At the DFT (PBEsol) level, La2FeZnO6 (space group R-3) shows a lowest zone-center optical phonon frequency (negative if imaginary) of 56.86 1/cm.
According to MACE-MPA-0 (machine-learned potential), CuZn2GaTe4 (space group I-42m) ((100) in-plane biaxial strain of +1.6%, no out-of-plane cell relaxation) has a lowest zone-center optical phonon frequency (negative if imaginary) of 57.16 1/cm.
According to PET-MAD-S 1.6 (machine-learned potential), La2AgIn3 (space group P3m1) (external pressure of 6 GPa) has a lowest zone-center optical phonon frequency (negative if imaginary) of 79.71 1/cm.
According to DFT (LDA), NiAs-type ScTe (space group P63/mmc) (+1.5% [11-20] uniaxial strain) has a lowest zone-center optical phonon frequency (negative if imaginary) of 124.3 1/cm.
At the DFT (r2SCAN) level, LiAl2NbO6 (space group R3) shows a lowest zone-center optical phonon frequency (negative if imaginary) of 233.7 1/cm, an average high-frequency dielectric constant of 3.894, a long-wavelength index of refraction (isotropic average) of 1.973 and an optical birefringence (extraordinary minus ordinary) of -0.091.
At the DFT (r2SCAN) level, MoN2 (space group P63/mmc) (external pressure of 5 GPa) shows a lowest zone-center optical phonon frequency (negative if imaginary) of 160.2 1/cm, a lattice thermal conductivity (κ_xx + κ_yy + κ_zz)/3 at 300 K of 131.3 W/m·K, a κ_ph(300 K) perpendicular to the c axis of 125.3 W/m·K, a c-axis κ_lat at 300 K of 143.5 W/m·K and an average κ_L at 300 K (isotopically pure) of 189.0 W/m·K.
According to hybrid DFT (HSE06), InAl4P5 (space group R3m) (at 1.5 GPa) has a lowest zone-center optical phonon frequency (negative if imaginary) of 54.78 1/cm.
According to hybrid DFT (HSE06), α-AgGaO2 (sheared by +3% between the [11-20] and [0001] axes) has a lowest zone-center optical phonon frequency (negative if imaginary) of 80.30 1/cm.
At the DFT (r2SCAN) level, Al2S3 (space group R-3) shows a lowest zone-center optical phonon frequency (negative if imaginary) of 171.8 1/cm, a lattice thermal conductivity (κ_xx + κ_yy + κ_zz)/3 at 300 K of 6.800 W/m·K, a κ_ph(300 K) perpendicular to the c axis of 7.459 W/m·K, a c-axis κ_lat at 300 K of 5.481 W/m·K and an average κ_L at 300 K (isotopically pure) of 6.818 W/m·K.
According to PET-OMAD-S (machine-learned potential), BaCd2AgSi (space group I4mm) has a lowest zone-center optical phonon frequency (negative if imaginary) of 80.98 1/cm.
At the DFT (r2SCAN) level, AlSiCN (space group P3m1) (external pressure of 2 GPa) shows a lowest zone-center optical phonon frequency (negative if imaginary) of 258.3 1/cm, a lattice thermal conductivity (κ_xx + κ_yy + κ_zz)/3 at 300 K of 322.9 W/m·K, a κ_ph(300 K) perpendicular to the c axis of 358.6 W/m·K, a c-axis κ_lat at 300 K of 251.4 W/m·K and an average κ_L at 300 K (isotopically pure) of 333.6 W/m·K.
At the DFT (PBEsol) level, FrBiCl6 (space group R-3) shows a lowest zone-center optical phonon frequency (negative if imaginary) of 31.15 1/cm.